Computed values

| formula | space group | method | result |
|---|---|---|---|
| CaNiAuSi$_2$ | I$\bar{4}$m2, #119 | r2SCAN | formation energy from the elements -0.5 eV atom⁻¹ |
| Sc6MgAg5 | Immm | r2SCAN | free-carrier plasma frequency 3.71 eV; Fermi-surface rms average of v$_F$ 3.89 ×10⁵ m/s; ρλ 14.6 ×10⁻¹⁶ Ω m²; ω$_p$,min 3.60 eV; max. plasma freq. 3.78 eV; ρλ along the most favorable axis 13.9 ×10⁻¹⁶ Ω m² |
| Ca4MgF10 | I4/m | r2SCAN | modulus of elasticity in shear 26.8 GPa; Young's modulus 73.4 GPa; lateral contraction ratio ν 0.37; mass density 3.26 g/cm3; inverse volume compressibility 93.9 GPa; universal anisotropy 5.8 |
| AuPClF$_3$ | Pnma, #62 | r2SCAN+rVV10 | bulk modulus 15 GPa |
| MgRhCuIn | Pmmm, #47 | r2SCAN | R(450 nm) 44 %; R(550 nm) 46 %; R(633 nm) 51 %; R(650 nm) 53 % |
| La$_3$Y$_{13}$ | Amm2, #38 | r2SCAN | magnetic moment per atom 0.0 Bohr magnetons per atom |
| La$_3$NiPt$_8$ | Cm, #8 | r2SCAN | La 5d PDOS per atom integrated over occupied states 2.2; normalized first moment of the occupied La 5d projected density of states about E$_F$ -3.33 eV; La 4f PDOS per atom integrated over occupied states 0.2; normalized first moment of the occupied La 4f projected density of states about E$_F$ -2.51 eV; Ni 3d PDOS per atom integrated over occupied states 8.8; normalized first moment of the occupied Ni 3d projected density of states about E$_F$ -1.63 eV |
| NaAcSn2Br8 | P2/m | r2SCAN+rVV10 | Ac 6d PDOS per atom integrated over occupied states 1.6; Ac 5f PDOS per atom integrated over occupied states 0.4; DOS-weighted average of E − E$_{VBM}$ over occupied Ac 5f states -2.00 eV; Sn 5s PDOS per atom integrated over occupied states 2.0; DOS-weighted average of E − E$_{VBM}$ over occupied Sn 5s states -4.92 eV; Sn 5p PDOS per atom integrated over occupied states 1.4 |
| Ba$_2$AgTaO$_6$ | Fm$\bar{3}$m, #225 | r2SCAN | energy offset ΔE to the next same-spin valence band 0.00 eV |
| HfCuAu | I4mm, #107 | r2SCAN | interband contribution to ε$_2$ at 0.5 eV 20; interband contribution to ε$_2$ at 0.75 eV 23; interband contribution to ε$_2$ at 1 eV 26; interband contribution to ε$_2$ at 1.25 eV 27; interband contribution to ε$_2$ at 1.5 eV 22; interband contribution to ε$_2$ at 2 eV 18 |
| Al$_2$VO(BO$_3$)$_2$ | R32, #155 | r2SCAN+U | band gap pressure coefficient -24.7 meV/GPa; calculated hydrostatic deformation potential of the gap (dE_g/dlnV) 2.94 eV; calculated slope of the minimum direct gap vs. ln(V/V$_0$) 2.93 eV; logarithmic volume derivative of the magnetic moment 0.06; inverse volume compressibility 119 GPa |
| monoclinic Sr2LaRuO6 | P2_1/c, #14 | r2SCAN | 44 component of the elastic stiffness tensor in Voigt notation 53.0 GPa; 55 component of the elastic stiffness tensor in Voigt notation 41.3 GPa; 66 component of the elastic stiffness tensor in Voigt notation 72.4 GPa; 15 component of the elastic stiffness tensor in Voigt notation -4.7 GPa; 25 component of the elastic stiffness tensor in Voigt notation 11.6 GPa; 35 component of the elastic stiffness tensor in Voigt notation -10.8 GPa |